DFT results

Calculations on CSe2 (Pa-3) with DFT (LDA) yield a volume of 15 Å³/atom.

With HLE17, we obtain for PbSrInSbO6 (F-43m, cubic) an electron effective mass of 0.26 m_e.

With hybrid DFT (HSE06), we obtain for FeAs3O7 (C2221, orthorhombic) (remark: not the ground state) a magnetic moment of 0.1 μB/atom.

With DFT-PBEsol, we obtain for Y2Co4Si3P (P4mm) (spins alternating (100) planes) a density of 6.299 g/cm³ and a mean distance to the nearest neighbour of 2.379 Å.

Calculations on intermetallic MgTaAu6 (P4/mmm, tetragonal) ((100) plane strained biaxially by +1.2%) with PET-MAD-S 1.6 (machine-learned potential) yield an energy relative to the unstrained cell of 1.041 meV/atom and a mean in-plane stress, positive in tension of 0.754 GPa.

Calculations on CdGd3O (R-3m) (-2% uniaxial strain along [0001]) with CHGNet 0.3.0 (machine-learned potential) yield an energy relative to the unstrained cell of 1.717 meV/atom and a uniaxial stress, positive in tension of -1.037 GPa.

Calculations on Ba3In2Bi4 (C2/m) (+0.5% uniaxial strain along [001]) with PET-OMAD-S (machine-learned potential) yield a volume of 37 Å³/atom.

Calculations on Cs3Rb2CuSbAs (R3m) with DFT (r2SCAN) yield a volume of 40 Å³/atom.